| compound | case | method | remark | result |
|---|---|---|---|---|
| Cu(111) (clean surface) | reaction [C5H4N]* + Hf(NEtMe)4 → NEtMe* + [C5H4N]Hf(NEtMe)3* (Hf(NEtMe)4 = tetrakis(ethylmethylamido)hafnium) at a full inhibitor layer of pyridine (bound by pyridine → C5H4N* + ½ H2; 4.7 per nm²), 1.48 nm² periodic slab, gas held at 10 Pa | transition-state theory on r²SCAN+rVV10 | not checked against measurements; a surface atom is drawn up, over an unknown barrier; from a constrained structure, not a true saddle; with estimated vibrations | log10 of the pre-exponential factor for the reaction from the adsorbed state in s⁻¹ at 250 °C 12.4; log10 of the rate constant from the adsorbed state in s⁻¹ at 250 °C -24.6 |
| solid Ti(C5Me5)(C6H13N2)(Me)2 (C6H13N2 has SMILES CCN=C(C)[N-]CC) | molecular crystal, space group P212121, 4 formula units per primitive cell, hypothetical packing copied from the Hf analogue | rev-vdW-DF2 | - | ρ<sub>calc</sub> 1.161 g/cm³; shortest unit-cell edge 8.060 Å; length of the second-longest crystallographic axis 14.866 Å; longest cell axis length 15.585 Å |
| product complex of the gas-phase reaction Zr(N(CH3)2)4 + SiH3NHSiH3 → Zr(N(SiH3)2)(N(CH3)2)3 + HN(CH3)2 | singlet; second reactant: a molecular model of an imide bridge; surface modeled: silicon nitride | ωB97X-D3(BJ) | - | distance between the Zr and N atoms whose bond is broken in the reaction 2.50 Å; Zr-N Mayer bond order (bond broken by the reaction) 0.29; distance between the H and N atoms whose bond is broken in the reaction 3.08 Å; H-N Mayer bond order (bond broken by the reaction) 0.00; d(Zr–N) for the bond formed by the reaction 2.12 Å; Mayer bond order of the new Zr–N bond made by the reaction 0.72 |
| S at the Cu(111)/Al-terminated wurtzite AlN(0001) coincidence interface | on the most open Cu position, 1 solute per 0.72 nm², 13:9 surface-cell ratio, 13.9° in-plane rotation, AlN under -2.2% and -2.2% strain | r2SCAN | not checked against measurements; an idealized interface, with no sites tried inside the AlN | E<sub>seg</sub> relative to a substitutional site in bulk Cu (negative if bound) -0.83 eV |
| amorphous indium gallium oxide (1:5 In:Ga) with one O replaced by F | charge -1, as a fluoride ion, with two electrons trapped near it, with F bonded to Ga at 2.04 Å, Ga at 2.08 Å, In at 2.29 Å | r2SCAN | a learned potential made the glass | maximum harmonic wavenumber ν̃_max of the defect atoms, host held fixed 373 cm⁻¹; Bader charge q<sub>Bader</sub> of that F -0.81 e |
| SiH<sub>2</sub>* → SiH* + H* on Ni/Si-terminated NiSi(111) | - | harmonic transition-state theory on RPBE//rev-vdW-DF2 | the saddle has no imaginary mode on a rigid slab; the surface itself rearranges | lg(k<sub>fwd</sub>/s⁻¹) at 200 °C 9.1; lg(k<sub>fwd</sub>/s⁻¹) at 300 °C 9.6; lg(k<sub>fwd</sub>/s⁻¹) at 400 °C 10.1; log10 k<sub>b</sub> (s⁻¹ per site, unit coverages) at 300 °C 2.2 |
| gas-phase reaction TaF4(OEt) → TaHF4 + MeCHO | - | PBE0-D3(BJ) | not checked against measurements; the saddle lies below the separated products | enthalpy of activation at 298 K (one step) 191.6 kJ/mol; molar entropy of activation for one step at 298 K and 1 bar -11 J/(mol K) |
| antipolar orthorhombic (Pbca) Hf0.5Zr0.5O2 with Ge on 3.12% of the cation sites and uncompensated vacancies on 1.56% of the O sites | stress-free, one quasi-random Zr16Hf15GeO63 cell | PBEsol | not checked against measurements | shortest lattice parameter of the pseudocubic cell 5.003 Å; intermediate edge length of the pseudocubic cell 5.074 Å; largest pseudocubic lattice parameter 5.241 Å |